Computed values

Compound; Space group; Case; Functional; Remark; Result
gas-phase reaction BH2Br → BHBr + H; -; -; a collision-limit estimate on r²SCAN-D4//PBE0-D3(BJ); not checked against measurements; "log10 of an upper bound on the high-pressure rate constant in s⁻¹ (200 °C) -28.8; log10 of an upper bound on the high-pressure rate constant in s⁻¹ (300 °C) -20.8; log10 of an upper bound on the high-pressure rate constant in s⁻¹ (400 °C) -15.1"
single In atom on Se-deficient freestanding monolayer 1T-PtSe2, one Se atom removed from the top surface; -; -; HSE06+rVV10 on r²SCAN+rVV10 geometries; "the same calculation in r2SCAN+rVV10 missed its lab check; may not be converged"; "binding energy (at its deepest site, against the free atom, positive if bound) 3.25 eV; energy relative to an adatom on the pristine sheet (at its deepest site) -1.53 eV"
bare Cu(111); -; "reaction [C5H7O2]* + HfCpCl3 → Cl* + [C5H7O2]Hf(C5H5)Cl2* (HfCpCl3 = trichloro(cyclopentadienyl)hafnium) at a full inhibitor layer of acetylacetone (enol) (bound by Hacac → C5H7O2* + ½ H2; 2.7 per nm²), 1.48 nm² cell"; rev-vdW-DF2//r²SCAN+rVV10; "not checked against measurements; from a constrained structure, not a true saddle; the top may be a constrained point on the way into the layer"; transition-state energy (relative to the separated reactants) 0.13 eV
subsurface interstitial F under the Al/Sc-terminated Al3Sc(111) surface; -; the most weakly bound atom of an adsorbed layer of 4.6 F atoms/nm² (4 per cell), with the others left on the surface, most stable site up to 2.15 Å deep; rev-vdW-DF2; "this method missed its lab check on pure metals; metastable, as a structure with another adatom moved lies lower"; energy relative to F on the surface 1.27 eV
gaseous hydrogen bromide (HBr); -; Br atom (bonded to H), molecule in vacuo; r²SCAN+rVV10; -; bond length Br-H 1.42 Å
(Ga, Sc)-codoped Hf0.5Zr0.5O2 in the antipolar Pbca structure (6.25% and 6.25% cation substitution, respectively, with compensating vacancies at 3.12% of O sites); -; fully relaxed, single Hf14Zr14Ga2Sc2O62 SQS; r2SCAN; not checked against measurements; calculated band gap (counting any defect levels) 4.1 eV
alpha-Al2O3; R-3c; K migration by the interstitial mechanism, path: the lowest for long-range travel within one plane, charge +1; PBEsol; "a rival form or path lies close; not checked against measurements"; "migration volume (positive if pressure raises the barrier) -1.8 Å³; slope of the migration barrier with tensile biaxial strain in the (001) plane 164 meV/%; slope of the migration barrier with tensile strain under uniaxial stress along [100] (minimum over orientations) -10 meV/%; slope of the migration barrier with tensile strain under uniaxial stress along [100] (maximum over orientations) 104 meV/%"
the Σ19 (331)[1-10] symmetric tilt grain boundary in fluorite NiSi2; -; -; RPBE; not checked against measurements; work of separation 1.42 J/m²
bare Mo(110); -; "O atom (bonded to C; one of 3 alike) of intact adsorbed Mo(CO)6, coverage 0.89 per nm²"; r²SCAN on r²SCAN+rVV10 geometries; partly dissociated, with a bond stretched by over 18%; "Bader charge of O (ground state) -1.12 e; range of the initial-state O 1s shifts over the like atoms (highest less lowest) 0.17 eV"
I_Si in NiSi(010) (Ni/Si-terminated, site depth 3.3 Å); -; indexed with b < a < c; RPBE on rescaled rev-vdW-DF2 geometries; the same calculation in rev-vdW-DF2 missed its lab check on pure metals; "substitution energy (I taken from gaseous HI minus ½ H2, Si returned to solid Si) 3.94 eV; segregation energy (from the like site 5.0 Å deep, negative if this site is favored) -0.10 eV"
a single W adatom on W(211); -; -; PBEsol; the same calculation in r2SCAN+rVV10 missed its lab check on metal adatoms; adsorption energy from the free atom (negative if bound) -8.157 eV
the gas-phase reaction TaMeCl4 → TaMeCl3 + Cl; -; -; r²SCAN-D4//PBE0-D3(BJ); -; bond dissociation enthalpy at 298 K 383.9 kJ/mol
splitting of surface-bound Zn(C2H5) into one zinc adatom and adsorbed C2H5 on the (111) face of iridium; -; -; rev-vdW-DF2; "this method missed its lab check; no saddle, as the path falls straight to the products"; energy of the proposed path's top above the adsorbed reactant 0.17 eV
amorphous In-Ga-Zn oxide (In:Ga:Zn = 1:1:2); -; "O atom (bonded to 1 In and 2 Zn; 3.74 Å from the defect) at an O vacancy holding one H (charge -1; as H on metal; the missing O was bonded to 1 Ga and 2 Zn; nearest metals Ga at 1.8 Å, Zn at 2.0 Å, Zn at 2.6 Å, Zn at 3.2 Å and Zn at 3.7 Å)"; r2SCAN; "such values missed their lab check; a learned potential made the glass; it may ionize in a larger cell; metals trap two of the electrons, and in HSE06 such forms are almost never as stable as charge +1; includes a lasting rearrangement of the glass"; "quadrupole coupling C_Q of ¹⁷O 2.87 MHz; field-gradient asymmetry η 0.79"
gaseous MoCl2(PMe3)2⁺; -; quartet, cation of: dichlorobis(trimethylphosphine)molybdenum; ωB97X-D3(BJ); a ground state's spin is unsure; "Hirshfeld charge on the Mo atom 0.48 e; Hirshfeld charge on each Cl atom -0.25 e; Hirshfeld charge on each trimethylphosphine ligand 0.51 e; Hirshfeld spin population on the Mo atom 2.38; Hirshfeld spin population on each Cl atom 0.19; Hirshfeld spin population on each trimethylphosphine ligand 0.12"
a shorted capacitor of monoclinic (P21/c) ZrO2 (001) between Si-ended CoSi2(001) electrodes; -; 8 cation planes thick, clamped to the polar phase's lattice, twofold axis a along the polar phase's long axis, fluorite-type CoSi2 strained to fit the film, abrupt single-domain model; HSE06 band edges on the r²SCAN+rVV10 line-up; this method missed its lab check; "electron barrier (mean of both interfaces) 1.07 eV; hole barrier (mean of both interfaces) 4.27 eV"